Calculated properties

When monoclinic Ti$_8$CdCu$_3$ (C2/m) is calculated with GGA-PBEsol (remark: doubtful: the cell and its end members may not have kept one structure), the ΔH$_{mix}$ relative to Ti$_2$Cu (I4/mmm) and Ti$_2$Cd (I4/mmm) is 41.12 meV atom⁻¹.

We ran optB88-vdW on Ti4CdCu (Cmmm) (remark: doubtful: it includes the strain energy of another functional's geometry) and found that its ΔH$_{mix}$ relative to Ti$_2$Cu (I4/mmm) and Ti$_2$Cd (I4/mmm) is 52.34 meV atom⁻¹.